DFT results

NiPd4In (C2/m); r²SCAN; d ln M/d ln V: 1.86; hydrostatic bulk modulus: 162 GPa